Crystal & System & Functional & Remark & Result \\
\hline
low quartz (silicon dioxide) & H$_{\mathrm{i}}$–O$_{\mathrm{i}}$ pair, charge 0, C1 symmetry, local vibrational mode: the 2nd highest of 2, a bend or wag of H across its bond to O, in a phonon gap & HSE06 at r2SCAN's lattice & its lab check passed, but had no case like this & ν$_{harm}$ 993 cm-1 \\
α-aluminium oxide & C$_{\mathrm{O}}$ defect, charge -1, C2 symmetry, local vibrational mode: the 2nd highest of 2 & PBEsol at r2SCAN's lattice & its lab check passed, but had no case like this; may lie within the host's longitudinal optical band & ν$_{harm}$ 870 cm-1 \\
Si(001)-2×1 surface without adsorbates & band of the antisymmetric C-H stretch of CH3 bonded to Si (2 modes per cell) at the reacting site after the step SiH3CH3(g) → SiH2CH3* + H* (at the two atoms of one dimer (bare Si and bare Si)), 2.4 nm² surface cell & rev-vdW-DF2 & the product may have lower forms & intensity-weighted mean harmonic frequency 3015 cm-1 \\
hydroxylated monoclinic HfO2(-111), with 2.3 terminal OH and 2.3 bridging OH per nm² & band of the antisymmetric C-H stretch of CH3 bonded to N (the higher in wavenumber of 2 such; 2 modes per cell) at the reacting site after the step O-H* + SiMe2(NMe2)2 → O-SiMe2(NMe2)* + HNMe2, 1.3 nm² cell & rev-vdW-DF2 & such values missed their lab check in r2SCAN+rVV10; the product may have lower forms & intensity-weighted mean harmonic frequency 3045 cm-1 \\